GeS2 (I-42d), Pd dopant on a Ge site, 1/10 substitution; r2SCAN+rVV10; total spin magnetic moment of the cell 2 Bohr magnetons; largest single-site spin moment (m_max) 0.520 Bohr magnetons
Ni7Ge2Si(100) surface (I4/mmm), thickness t = 5.4 Å; GGA-PBEsol; E_vac − EF 4.67 eV
WVS2Se2 (Pm), neutral S self-interstitial, pure-element reservoirs, 24-atom supercell; r2SCAN+D3(BJ); E_form 1.64 eV
Y5NiAu4(101) surface (P4/mmm), thickness t = 6.9 Å; AM05 (remark: doubtful: it includes the strain energy of another functional's geometry); surface energy σ 1.43 J/m2